[r2SCAN meta-GGA] (013) V₁₂Ga₃Ge surface (space group Pmmm): surface energy = 2.37 J/m2
[r2SCAN meta-GGA] Ca2PbN (space group P63/mmc), no spin: formation energy = -0.84 eV/atom